Calculated properties

crystal, symmetry, case, method, remark, result, experimental value
Mg2SbBr, R-3m, -, MACE-MPA-0 (machine-learned potential), without LO-TO splitting, maximum zone-center phonon frequency (no LO-TO splitting) 232 1/cm, -
CaZnCl4, -, 2D sheet, r2SCAN, -, valence band maximum below the vacuum level 8.34 eV, -
Ta2Nb2CN3, I4/mmm, +3% (001) biaxial strain, r2SCAN, -, cell volume per atom 11.4 A^3/atom, -
BaB2S4, Cc, -, PBEsol, -, smallest first-neighbour distance of barium 3.181 Å; distance from Ba to its farthest first-shell neighbor 3.401 Å, -
MoVS2Se2, P-6m2, +0.75% (0001) biaxial strain, LDA, -, electronic density of states near the Fermi level (within about 0.2 eV) 0.460 states/eV per atom; spin polarisation of the electronic states near the Fermi level -36.98 %; highest spin moment of any atom 0.568 Bohr magnetons, -
SmNiO3, Pnma, -, PBE+U, -, cell length a 5.577 Å; lattice parameter b 7.637 Å; unit cell dimension c 5.334 Å, "a = 3.796 Å (perovskite, 298 K, mean pseudocubic parameter, unstrained, on the paper's own axes)"
B2 AuZn, Pm-3m, "+2% biaxial strain in the (001) plane, other dimensions held", PBE, -, mean nearest-neighbour distance 2.799 Å; smallest first-neighbour distance of zinc 2.799 Å; distance from Zn to its farthest first-shell neighbor 2.799 Å, -
IrCoNi2Si4, Pm, -1.2% (001) biaxial strain, PBEsol, -, electronic density of states near the Fermi level (within about 0.2 eV) 0.344 states/eV per atom; strain energy per atom 3.795 meV per atom; ⟨σ∥⟩ (tension positive) -4.026 GPa, -
Sc2InGaAl2N6, C2, -, LDA, -, calculated bandgap energy 1.92 eV, -
VNbO4, Imm2, -, SevenNet-0 (machine-learned potential), doubtful: it relaxed to a cell whose proportions differ from the given one's by over 8%, cell volume per atom 18.9 A^3/atom, -
Ti3VO8, Cmmm, +1.2% (100) biaxial strain, MACE-MPA-0 (machine-learned potential), -, strain energy per atom 4.837 meV per atom; ⟨σ∥⟩ (tension positive) 5.933 GPa, -
InGa2Al3P6, Pm, +1.5% (010) biaxial strain, PET-OMat-S (machine-learned potential), -, cell volume per atom 22.2 A^3/atom, -